Compound; Space group; System; Theory; Result
cubic KCdF3; Pm-3m; -; TPSS; calculated band gap 3.34 eV
PbBiTe3; P21/m; -; DFT (LDA); density of states within about 0.2 eV of the Fermi level 0.450 states/eV per atom
In5BP4Sb2; Pm, no. 6; -; DFT-r2SCAN; calculated smallest direct gap 0.189 eV
Mg2Zn3S2Se3; Imm2; +1% biaxial strain in the (010) plane; DFT-HSE06; "calculated smallest direct gap 2.868 eV; hole mass (harmonic mean over directions) 0.503 m_e; energy relative to the unstrained cell 1.594 meV/atom; mean in-plane stress, positive in tension 1.105 GPa"
V2Ni2O7; C2/c, no. 15; fixed Zn2V2O7 cell; SOGGA; net moment 0.36 μB per atom
Ni3Ru3Ge2Si2; Cm, no. 8; biaxial ε∥ = -1%, (010) plane; DFT-r2SCAN; volume 13.6 Å³ per atom
YLa7O12; Pm, no. 6; biaxial ε∥ = +0.8%, (001) plane; DFT-r2SCAN; volume 15.6 Å³ per atom
GaZn3Y4; R-3m, no. 166; under an applied pressure of 2 GPa; DFT-r2SCAN; calculated band gap 0.00 eV